Simulation summary

- AgInTeSe (I2$_1$2$_1$2$_1$): hybrid DFT (HSE06) volume per atom 31.1 A^3/atom
- GdNi$_2$ (Fd-3m), Lu$_{\mathrm{Gd}}$, 1-in-8 replacement: DFT (PBEsol) mean density of states in a window of roughly ±0.4 eV centred on E$_F$ 0.695 states/eV per atom, spin polarisation near the Fermi level -2.18 %, M$_{tot}$ per cell 49.46 Bohr magnetons, largest on-site spin moment 6.989 Bohr magnetons
- HfZrSbAs (P-6m2), neutral Sb$_{\mathrm{Zr}}$, 32-atom supercell, elemental reference states: PET-MAD-S 1.6 (machine-learned potential) energy of formation 3.85 eV
- In2Ga2SeS3 (Fmm2): evGW@r²SCAN (remark: doubtful) computed band gap 0.74 eV